Calculated properties

compound & space group & system & theory & remark & E_surf [J m⁻²] \\
\hline
Ba2Si(010) surface & Pnma, no. 62 & 7.9 Å film & r²SCAN+SOC & doubtful: it includes the strain energy of another functional's geometry & 0.53 \\